CoNi3Cu2Al6 (#38), neutral Cu-on-Ni antisite (Cu_Ni) (site 1 of 3), periodic cell with 24 atoms
functional: PBEsol
remark: doubtful: the result may have an error that comes from the set-up or the analysis
mean outward displacement of first-shell atoms from the defect site: 0.017 Å

Nb6PdGa (#200), neutral Pd-on-Ga antisite (Pd_Ga), periodic cell with 32 atoms
functional: r2SCAN
mean outward displacement of first-shell atoms from the defect site: 0.041 Å
displacement d_max of the most displaced host atom: 0.060 Å

ScAlNb2O8 (#8), neutral Al-on-Nb antisite (Al_Nb) (5-fold site), periodic cell with 36 atoms
functional: r2SCAN
mean outward displacement of first-shell atoms from the defect site: -0.066 Å
displacement d_max of the most displaced host atom: 0.225 Å

BaSrCu2S2F2 (#99), neutral Cu vacancy (V_Cu), periodic cell with 32 atoms
functional: r2SCAN
mean outward displacement of first-shell atoms from the defect site: 0.032 Å
displacement d_max of the most displaced host atom: 0.109 Å